First-principles data

Compound	Space group	Case	Theory	Remark	Result
cubic Rh1 V2	#227	-	DFT (r2SCAN)	-	lowest Γ-point phonon frequency excluding acoustic modes (imaginary reported as negative) 128.1 cm-1
tetragonal Al1 Mg2 Na1 Te4	#121	-	PET-OMAD-S (machine-learned potential)	without LO-TO splitting	ω_max(Γ) 307 cm-1
trigonal Cl6 Cs1 In1 Sr1	#149	-	optB88-vdW	-	electron band mass 0.79 m_0
hexagonal As1 Be1 Li1	#186	-	DFT (PBEsol)	without LO-TO splitting	ω_max(Γ) 509 cm-1
Na2PdS2	Immm	-	DFT (r2SCAN)	doubtful	electron band mass 0.43 m_0
monoclinic Mg1 O6 Sb2	#12	-	hybrid DFT (HSE06)	-	lowest Γ-point phonon frequency excluding acoustic modes (imaginary reported as negative) -88.50 cm-1
hexagonal O2 Rb1 Sc1	#194	6 GPa	BEEF-vdW	-	calculated lowest direct band-gap energy E_dir 4.036 eV
monoclinic Ag1 Ba1 Bi1 Te3	#11	-	DFT (PBEsol)	-	orientationally averaged effective hole mass (harmonic average) 0.886 m_0; shear modulus (VRH average) 17.46 GPa; Young's modulus (Voigt–Reuss–Hill average) 44.42 GPa; Poisson's ratio from the Hill-averaged bulk and shear moduli 0.272; aggregate compressional wave velocity V_P 2.830 km/s